Simulation summary

Q: What does Stillinger-Weber (force field) give for trigonal Zn$_2$CdS$_3$ [P31m]?
A: The volume is 21 Å³/atom.

Task: estimate the rev-vdW-DF2 result for triclinic Ta$_3$As [P1].
Answer: density of electronic states g(E) within roughly 0.4 eV on either side of the Fermi level 0.609 states/eV per atom

Task: estimate the DFT-r2SCAN result for neutral Va$_\text{Ni}$ in monoclinic Sn$_2$NiCu$_3$Ag$_2$ [Pm] (32-site supercell, all Δμ = 0 relative to the elemental phases).
Answer: formation energy 0.4 eV

Q: What does rev-vdW-DF2 give for Au$_\text{Cu}$ in cubic Cu$_4$YMg [F$\bar{4}$3m] (1 in every 16 substituted) (remark: doubtful: it includes the strain energy of another functional's geometry)?
A: The substitution energy is -0.7 eV.

Task: estimate the DFT-PBEsol result for Cd4SSe2Te [I-42m] (remark: without LO-TO splitting).
Answer: highest phonon wavenumber at q = 0 (without LO–TO splitting) 265 cm⁻¹

Q: What does r2SCAN+D3(BJ) give for Al$_\text{Si}$ (site 1 of 4) in monoclinic TiSi$_2$C$_3$ [Cm] (1 in every 16 substituted) (remark: doubtful: the cell isn't fully relaxed)?
A: The substitution energy is 1.4 eV.

Q: What does DFT-r2SCAN give for the (10$\bar{1}$0) face of hexagonal In$_3$Cu$_2$Au$_3$Pd [P$\bar{6}$2m] (19.8 Å thick layer) (remark: doubtful)?
A: The density of electronic states g(E) within roughly 0.2 eV on either side of the Fermi level is 0.315 states/eV per atom.

Q: What does vdW-DF-C09 give for trigonal Al$_4$Cu$_5$Ni [P3m1]?
A: The density of electronic states g(E) within roughly 0.4 eV on either side of the Fermi level is 0.497 states/eV per atom.

Task: estimate the DFT-HSE06 result for the (100) face of tetragonal AuNa$_3$O$_2$ [P4$_2$/mnm] (14.5 Å thick layer).
Answer: theoretical direct gap E$_g$,dir 2.613 eV

Q: What does DFT-r2SCAN give for Si substituting for Ge in FeAl6Ge2 [P31m] (1 in 12) (remark: doubtful: the cells may differ in a second way, such as a distortion that only some of them made, so their differences needn't come from the stated change)?
A: The avg. dopant–NN distance (9 neighbors) is 2.681 Å.

Task: estimate the PET-OMat-S (machine-learned potential) result for NdCo2As2 [I4/mmm].
Answer: volume 17 Å³/atom

Task: estimate the MACE-MPA-0 (machine-learned potential) result for PdNiSb4 [P21/c].
Answer: compression modulus 83 GPa